Simulation summary

1. Mg4CuZn (I422), (100) surface, 16.4 Å film: optB88-vdW vacuum work function 3.8 eV
2. Zr2CoGe (P21/m, monoclinic), (001) face, 20.6 Å thick layer: r²SCAN+rVV10 vacuum work function 2.9 eV
3. FeCo6P4 (P-6m2, hexagonal): mBEEF (remark: not the ground state) DOS near E_F (about ±0.4 eV) 0.499 states/eV per atom, spin polarization near E_F -34.02 %, largest on-site spin moment 2.961 μB
4. Ag3O (P-31m, trigonal): vdW-DF-cx DOS near E_F (about ±0.4 eV) 0.220 states/eV per atom
5. Ti3Ni13 (P-6m2, hexagonal), Co-on-Ni substitution (next to 8 Ni and 4 Ti), 1 out of 39: DFT-PBEsol substitution energy E_sub 0.4 eV
6. ordered AlP0.25As0.75 (Pmn21, orthorhombic): HSE12 computed largest spacing between adjacent energy levels near the Fermi level 2.244 eV, computed highest occupied to lowest unoccupied eigenvalue gap 2.244 eV
7. MnFe5PdNi3 (P4mm): DFT-PBEsol (remark: doubtful) K_0 202 GPa
8. SrGeSe3 (C2/m, monoclinic), (001) face, 9.4 Å thick layer: MS-B86bl (remark: doubtful: it includes the strain energy of another functional's geometry) surface energy 0.1 J/m²
9. ZrSn2S4Se2 (C2/m, monoclinic), isolated sheet, 2 monolayers: r²SCAN+D3(BJ) ionisation energy 6.6 eV
10. HfZrMoZn (P4mm, tetragonal), neutral Zr-on-Zn antisite, vs. pure elements, 32 atoms/cell: DFT-r2SCAN energy of formation 1.4 eV
11. HfRhCuZn (F-43m, cubic): DFT-r2SCAN DOS near E_F (about ±0.2 eV) 0.602 states/eV per atom, Fermi-surface average of v_F 5.011 10⁵ m/s
12. Mn2CoZn (P4mm), (110) surface, 4.0 Å film: DFT-PBEsol vacuum work function 4.7 eV